First-principles data

According to r2SCAN, YScMg14 (P4/mmm) has a mass density of 2.12 g/cm3, an energy above the lowest-energy combination of other phases of 16 meV/atom, an energy of cohesion of 2.02 eV/atom and a Fermi-level density of states of 0.53 per eV per atom.
According to r2SCAN, Lu3SnNb3WO16 (P2) has a mass density of 7.69 g/cm3, an energy above the lowest-energy combination of other phases of 44 meV/atom and an energy of cohesion of 6.74 eV/atom.
At the r2SCAN level, Ni$_{2}$ZnSi$_{3}$ (R3m) shows a mass density of 5.58 g/cm3, an energy above the lowest-energy combination of other phases of 28 meV/atom, an energy of cohesion of 4.46 eV/atom and a Fermi-level density of states of 0.29 per eV per atom.
At the r2SCAN level, Pd$_{7}$Al (Fm-3m) shows a mass density of 10.91 g/cm3, an energy above the lowest-energy combination of other phases of 34 meV/atom, an energy of cohesion of 4.35 eV/atom and a Fermi-level density of states of 1.30 per eV per atom.
At the r2SCAN+rVV10 level, Nb$_{6}$I$_{13}$F (Aea2) shows a mass density of 5.35 g/cm3, an energy above the lowest-energy combination of other phases of 29 meV/atom and an energy of cohesion of 3.79 eV/atom.
According to r2SCAN, Mn2O3 (Pbcn) has a mass density of 5.33 g/cm3, an energy above the lowest-energy combination of other phases of 66 meV/atom and an energy of cohesion of 5.00 eV/atom. In the lab, Mn2O3 (Ia-3) shows a density of 4.82 g/cm³ (specific gravity) and a cohesive energy of 2267.9 kJ/mol (enthalpy of atomisation at 298 K).
According to r2SCAN, Ba$_{4}$Sr$_{5}$B$_{6}$N$_{12}$ (P-43m) has a mass density of 4.24 g/cm3, an energy above the lowest-energy combination of other phases of 19 meV/atom and an energy of cohesion of 5.38 eV/atom.
According to PBEsol, Ca3Ir8Ge4As4 (P4/mmm) has a mass density of 10.54 g/cm3, an energy above the lowest-energy combination of other phases of 89 meV/atom and a Fermi-level density of states of 0.36 per eV per atom.
According to r2SCAN, beta-triboron silicide has a mass density of 2.47 g/cm3, an energy above the lowest-energy combination of other phases of -43 meV/atom and an energy of cohesion of 5.85 eV/atom. Experiment gives it a density of 2.52 g/cm³ (orthorhombic).
According to r2SCAN+U, Ce$_{7}$Ni$_{2}$O$_{16}$ (I4$_{1}$/amd) has a mass density of 6.97 g/cm3 and an energy above the lowest-energy combination of other phases of 94 meV/atom.
According to PBEsol, Ti$_{3}$C (R-3m) has a mass density of 4.64 g/cm3, an energy above the lowest-energy combination of other phases of 26 meV/atom and a Fermi-level density of states of 0.63 per eV per atom.
At the r2SCAN+D4 level, Bi3MoO6Cl3 (P21/m) shows a mass density of 6.84 g/cm3 and an energy above the lowest-energy combination of other phases of 43 meV/atom.
According to r2SCAN, CaLa2S4 (I-42d) has a mass density of 4.49 g/cm3, an energy above the lowest-energy combination of other phases of 14 meV/atom and an energy of cohesion of 5.59 eV/atom. In experiments on CaLa2S4 (I-43d), the density is 4.524 g/cm³.
According to r2SCAN, CsTi$_{2}$Ir$_{8}$Sb$_{2}$ (Amm2) has a mass density of 11.62 g/cm3, an energy above the lowest-energy combination of other phases of 448 meV/atom, an energy of cohesion of 5.73 eV/atom and a Fermi-level density of states of 0.50 per eV per atom.
At the r2SCAN level, CsSc$_{3}$Zr$_{2}$N$_{6}$ (P-3m1) shows a mass density of 5.49 g/cm3, an energy above the lowest-energy combination of other phases of 31 meV/atom and an energy of cohesion of 6.19 eV/atom.
According to r2SCAN, Sr2AlCrO5 (Ima2) has a mass density of 4.81 g/cm3, an energy above the lowest-energy combination of other phases of -6 meV/atom and an energy of cohesion of 5.77 eV/atom.